Simulation summary

I4/mmm TiGa3(001) on P4/nmm WO3(001) was studied in r2SCAN+rVV10 with HSE06 band edges (remark: this method failed a lab check: a barrier's change between two metals on one substrate), where its n-SBH equals -0.874 eV and its p-SBH equals 2.54 eV.